| formula | symmetry | case | theory | remark | result | lab value |
|---|---|---|---|---|---|---|
| BeB2O4 | Pc | - | HSE | - | calculated band gap Eg 10.4 eV | - |
| famatinite InGa3As4 | - | - | r2SCAN+rVV10 | - | mean atomic volume 24 Å³/atom | - |
| Mn2GeN3 | Cmc21 | double counting: fixed, bands: r2scan, kelvin: 600 | r2SCAN+DMFT at 600 K with a fixed double counting, paramagnetic, with an assumed rate for phonons | - | DMFT-calculated specific electrical resistance at 600 K 406 uOhm cm; thermopower at 600 K from DMFT 18 μV K⁻¹ | - |
| Co7ZnB4 | Amm2 | - | r²SCAN | - | mean atomic volume 9 Å³/atom | - |
| tin dioxide | C2/m | - | HSE | - | calculated minimum direct band gap 3.03 eV | SnO2 (P42/mnm): band gap 3.7 eV (n-type) |
| Ba8Be24O31 | C2 | - | r²SCAN | - | magnetic moment 0.0 μ_B/atom | - |
| C1b MnCoSb | - | - | r²SCAN | - | incompressibility 103 GPa | - |
| Cu3Ge15O26 | Pm | wavelength: 555, thickness: 200 | r2SCAN, from the optical spectrum | - | free-carrier plasma energy 2.07 eV | - |
| cadmium aluminate | Pnma | - | HSE | - | calculated minimum direct band gap 4.45 eV; calculated energy gap including spin-orbit interaction 4.44 eV | - |
| AgScSi2O6 | C2/c | - | r²SCAN | - | shear modulus of elasticity 57 GPa; E 148 GPa | - |
| Ga4SiTe4 | I-4 | - | HSEsol | without LO-TO splitting | highest-frequency Γ mode without LO–TO splitting 387 cm^-1 | - |
| YAl7N8 | P3m1 | - | r2SCAN, of the electrons alone, at long wavelengths | - | birefringence magnitude 0.008; optical refractive index 2.148 | - |